DFT results

According to HSE, a (110) slab of MgZr2Mo in P4/mmm, no. 123 (9.6 Å slab) (remark: doubtful: it includes the strain energy of another functional's geometry) has a surface energy of 1.79 J/m².
According to DFT-LDA, a neutral vacant Pt site (VPt) in Rh2PtIn in P4/mmm, no. 123 (supercell of 32 atoms) has a density of states within about 0.4 eV of the Fermi level of 0.999 states/eV per atom.
At the HSE level, a neutral vacant Ga site (VGa) in Sr4Zn3Ga in Pmm2, no. 25 (supercell of 32 atoms) shows a density of states within about 0.4 eV of the Fermi level of 0.686 states/eV per atom.
According to PET-OMat-S (machine-learned potential), a neutral vacant C site (VC) (site 2 of 2) in Si2CGe in Cmm2, no. 35 (32-site supercell, all Δμ = 0 relative to the elemental phases) has a defect formation energy of 1.47 eV.
At the PET-OMat-S (machine-learned potential) level, Sc2HfZr2Co2 in P1 shows a bulk modulus of 87 GPa.
According to GGA-PBEsol, a neutral vacant P site (VP) in Pd8Zn2P in P4/mmm, no. 123 (supercell of 44 atoms) has a density of states within about 0.4 eV of the Fermi level of 0.748 states/eV per atom.
According to r²SCAN, a (100) slab of MgLaCuGa2 in I-4m2, no. 119 (6.4 Å slab) has a work function of 3.51 eV.
According to r²SCAN+SOC, a neutral Ir antisite on the In site (IrIn) in MgIr2In in P4/mmm, no. 123 (supercell of 32 atoms) has a density of states within about 0.4 eV of the Fermi level of 0.432 states/eV per atom.
According to HSE, a neutral vacant Se site (VSe) (site 4 of 5) in Cd5ZnSe5Te in Pmm2, no. 25 (supercell of 24 atoms) has a calculated widest gap near the Fermi level of 1.501 eV and a calculated gap between filled and empty levels of 1.501 eV.
At the SCAN+rVV10 level, a (0001) film of Rh2In3 (about 11 Å thick, with cadmium in place of the outermost indium) shows a density of states within about 0.2 eV of the Fermi level of 0.533 states/eV per atom.
At the LDA+U level, Lu substituting for La in La3MnAlS7 in P63 (1 in 6) (remark: not the ground state) shows a net spin moment of the cell of 10 μB and a largest spin moment on one atom of 4.461 μB.
At the HSE level, a Se substitutional on As (SeAs) in CaMn2As2 in P-3m1, no. 164 (site fraction 1/12) (remark: doubtful: the k-mesh, or the interpolation on it, may be too coarse) shows a calculated widest gap near the Fermi level of 0.824 eV and a net spin moment of the cell of 0.500 μB.
According to DFT-LDA, a Ca substitutional on Sr (CaSr) in SrPd4Ag in F-43m, no. 216 (site fraction 1/4) (remark: doubtful: it includes the strain energy of another functional's geometry) has a substitution energy of -0.37 eV.
According to r²SCAN+SOC, Cs2BiF6 in Fm-3m has a calculated band gap of 0.00 eV.
According to HSE, Y2Cu3Ga2 in C2/m, no. 12 has a calculated band gap of 0.00 eV.
At the rMS-RPBEl level, K4Ag3AuC8 in Fmmm, no. 69 (remark: doubtful) shows a hole mass (harmonic mean over directions) of 0.960 m_e.
According to SOGGA, a (001) slab of calcium hexafluorotitanate (CaTiF6) in Fm-3m, no. 225 (12.3 Å slab) has an ionization potential of 9.07 eV.
According to HSE, a (100) slab of Pt2ZnGa2 in P4/mbm, no. 127 (6.9 Å slab) has a density of states within about 0.2 eV of the Fermi level of 0.233 states/eV per atom.
According to MS1, a neutral Ta-on-La antisite (site 2 of 2) in KLa2TaO6 in R3 (30-atom cell, from the pure elements) (remark: doubtful: it includes the strain energy of another functional's geometry) has a defect formation energy of 4.80 eV.
According to PET-OMAD-S (machine-learned potential), B3N2P in I-4m2, no. 119 has a bulk modulus of 260 GPa.
At the TM level, Nb7Rh in R-3m shows a density of states within about 0.4 eV of the Fermi level of 0.914 states/eV per atom.
According to r²SCANh, Sc2ZnO4 in R3m has a calculated widest gap near the Fermi level of 5.003 eV and a calculated gap between filled and empty levels of 5.003 eV.
At the GGA-PBEsol level, a (101) film of BaSr2In3 (thickness ≈ 8 Å, indexed as {310} in the underlying cubic cell, Ga substituted for the outermost In) shows a density of states within about 0.2 eV of the Fermi level of 0.697 states/eV per atom.
According to r²SCAN+SOC, the (010) surface of Y7Pt2Se2 in Imm2 (7.5 Å film) (remark: doubtful: it includes the strain energy of another functional's geometry) has a surface energy of 1.50 J/m².
According to PET-OMAD-S (machine-learned potential), a neutral vacant P site (VP) in Ga4N2PAs in Pm, no. 6 (32-site supercell, all Δμ = 0 relative to the elemental phases) has a defect formation energy of 0.40 eV.
According to HSE06+D3, a sheet of Bi4Sb2Se4Te5 in Cm, no. 8 (2-layer stack) has a calculated smallest direct gap of 0.915 eV.
At the GGA-PBEsol level, the (100) surface of BaSr2O3 in Immm (9.2 Å film) shows an electron affinity of 1.29 eV.
At the MACE-MPA-0 (machine-learned potential) level, a (010) slab of TaMn2Co3 in Cmmm, no. 65 (6.2 Å slab) shows a surface energy of 2.10 J/m².
According to r²SCAN, Mo2RuTe4 in P-1, no. 2 has a volume of 25.9 Å³ per atom.
At the HSE level, a W substitutional on Bi (WBi) in bismuth orthosilicate (Bi4Si3O12) in I-43d, no. 220 (site fraction 1/8) (remark: doubtful: the result may have an error that comes from the set-up or the analysis) shows a largest spin moment on one atom of 1.605 μB.
At the optPBE-vdW level, a neutral Te antisite on the Ge site (TeGe) (site 5 of 6) in SnGe6STe6 in Cm, no. 8 (42-site supercell, all Δμ = 0 relative to the elemental phases) (remark: doubtful: it includes the strain energy of another functional's geometry) shows a defect formation energy of 1.50 eV.
At the HSE level, the (100) surface of TiV2WN2 in Imm2 (5.9 Å film) shows a density of states within about 0.2 eV of the Fermi level of 0.483 states/eV per atom.